Calculated properties

[HISS] alpha-alumina, point defect As_O, spin magnetic moments of 0 and 1 μB in charge states +3 and +2, respectively, metastable in charge state +2 (remark: it has rearranged away from the named sites; one charge is never the lowest (negative U); such values missed their lab check): vertical photoluminescence energy for electron capture at charge +3 = 2.33 eV, E_opt (vertical), electron photoionization to the conduction band from charge +2 = 6.36 eV, vertical emission energy for radiative capture of a hole by the defect in charge state +2 = 3.08 eV, vertical hole photoionization energy of the defect in charge state +3 = 7.11 eV
[DD-r²SCAN] baddeleyite-type hafnium oxide, nearest-neighbor La_Hf–C_O pair, O site, CN = 3 (Hf), d_avg = 2.08 Å, M = 1 μB (q = +2), 2 μB (q = +1), metastable at q = +2 (remark: it has rearranged away from the named sites; one charge is never the lowest (negative U); such values missed their lab check): vertical photoluminescence energy for electron capture at charge +2 = 2.34 eV, E_opt (vertical), electron photoionization to the conduction band from charge +1 = 5.30 eV
[HSE06] wurtzite aluminum nitride (P6_3mc), nearest-neighbor V_Al–Ca_Al pair, total magnetic moment 0 μB for q = 0 and 1 μB for q = -1 (remark: a lower electronic state was found; such energies were too low in their lab check): vertical photoluminescence energy for electron capture at charge 0 = 2.38 eV, E_opt (vertical), electron photoionization to the conduction band from charge -1 = 4.63 eV, vertical emission energy for radiative capture of a hole by the defect in charge state -1 = 0.96 eV, vertical hole photoionization energy of the defect in charge state 0 = 3.21 eV
[HISS] monoclinic zirconia (P2_1/c), point defect Zr_i, spin magnetic moments of 0 and 1 μB in charge states 0 and -1, respectively, metastable in charge state 0 (remark: a lower electronic state was found; the host also self-traps holes; such values missed their lab check): vertical emission energy for radiative capture of a hole by the defect in charge state -1 = 4.80 eV
[HSE06] hexagonal lanthanum oxide, point defect Fe_La, total magnetic moment 5 μB for q = 0 and 4 μB for q = -1 (remark: the host also self-traps holes; such energies were too low in their lab check): vertical emission energy for radiative capture of a hole by the defect in charge state -1 = 1.30 eV, vertical hole photoionization energy of the defect in charge state 0 = 4.42 eV
[HISS] α-quartz silica (P3_221), nearest-neighbor V_O–V_O pair, total magnetic moment 0 μB for q = +2 and 1 μB for q = +1 (remark: one charge is never the lowest (negative U); an unsure charge correction; such values missed their lab check): vertical photoluminescence energy for electron capture at charge +2 = 2.87 eV, E_opt (vertical), electron photoionization to the conduction band from charge +1 = 6.42 eV, vertical emission energy for radiative capture of a hole by the defect in charge state +1 = 2.56 eV, vertical hole photoionization energy of the defect in charge state +2 = 6.10 eV
[HISS] cubic yttrium oxide (Ia-3), point defect Zr_Y, Y site, CN = 6 (O), d_avg = 2.28 Å, M = 1 μB (q = 0), 0 μB (q = -1), metastable at q = 0 (remark: the host also self-traps holes; such values missed their lab check): vertical emission energy for radiative capture of a hole by the defect in charge state -1 = 4.76 eV
[DD-r²SCAN] rutile TiO2 (P42/mnm), Tc on Ti's site, net spin 2 μB at charge +1 and 3 μB at charge 0 (remark: depends on the cell's size; such values missed their lab check): vertical photoluminescence energy for electron capture at charge +1 = 1.10 eV, E_opt (vertical), electron photoionization to the conduction band from charge 0 = 2.88 eV
[HSE06] diamond cubic Si (Fd-3m), Sn on Si's site next to Te on Si's site, net spin 1 μB at charge +1 and 0 μB at charge 0 (remark: depends on the cell's size; such energies were too low in their lab check): vertical photoluminescence energy for electron capture at charge +1 = 0.10 eV, E_opt (vertical), electron photoionization to the conduction band from charge 0 = 0.13 eV, vertical emission energy for radiative capture of a hole by the defect in charge state 0 = 1.01 eV, vertical hole photoionization energy of the defect in charge state +1 = 1.04 eV
[DD-r²SCAN] monoclinic gallium oxide, point defect Sb_Ga, Ga site, CN = 6 (O), d_avg = 2.00 Å, M = 0 μB (q = +2), 1 μB (q = +1) (remark: one charge is never the lowest (negative U); the host also self-traps holes; such values missed their lab check): vertical emission energy for radiative capture of a hole by the defect in charge state +1 = 3.01 eV
[DD-r²SCAN] zinc-blende SiGe, point defect Zn_Si, chemically ordered alloy, total spin moment of 1 μ_B in the -1 charge state and 0 μ_B in the -2 charge state (remark: such values missed their lab check): vertical photoluminescence energy for electron capture at charge -1 = 0.60 eV, vertical hole photoionization energy of the defect in charge state -1 = 0.50 eV
[HSE06] germanium-I, nearest-neighbor V_Ge–As_Ge pair, total magnetic moment 0 μB for q = -1 and 1 μB for q = -2 (remark: the spin is unsure; depends on the cell's size; such energies were too low in their lab check): vertical photoluminescence energy for electron capture at charge -1 = 0.31 eV, E_opt (vertical), electron photoionization to the conduction band from charge -2 = 0.44 eV, vertical emission energy for radiative capture of a hole by the defect in charge state -2 = 0.35 eV, vertical hole photoionization energy of the defect in charge state -1 = 0.48 eV
[r2SCAN] quartz-type germanium dioxide, point defect B_Ge, total magnetic moment 1 μB for q = 0 and 0 μB for q = -1 (remark: such energies were too low in their lab check): vertical photoluminescence energy for electron capture at charge 0 = 0.95 eV, E_opt (vertical), electron photoionization to the conduction band from charge -1 = 3.69 eV, vertical emission energy for radiative capture of a hole by the defect in charge state -1 = 0.53 eV, vertical hole photoionization energy of the defect in charge state 0 = 3.27 eV
[HISS] HZO (Pc), point defect Fe_Hf, total magnetic moment 5 μB for q = -1 and 4 μB for q = -2 (remark: such values missed their lab check): vertical photoluminescence energy for electron capture at charge -1 = 1.76 eV, E_opt (vertical), electron photoionization to the conduction band from charge -2 = 3.93 eV
[HSE06] β-silicon nitride (P6_3/m), nearest-neighbor Ti_Si–Mg_Si pair, total magnetic moment 1 μB for q = +1 and 0 μB for q = 0 (remark: such energies were too low in their lab check): vertical photoluminescence energy for electron capture at charge +1 = 4.77 eV, vertical hole photoionization energy of the defect in charge state +1 = 1.00 eV
[r2SCAN] wurtzite gallium nitride, nearest-neighbor P_N–Ca_Ga pair, spin magnetic moments of 0 and 1 μB in charge states +3 and +2, respectively, metastable in charge state +3 (remark: it has rearranged away from the named sites; one charge is never the lowest (negative U); the same atoms are lower as another defect; one charge would lose its carrier to a band; such energies were too low in their lab check): vertical photoluminescence energy for electron capture at charge +3 = 2.18 eV, vertical hole photoionization energy of the defect in charge state +3 = 0.19 eV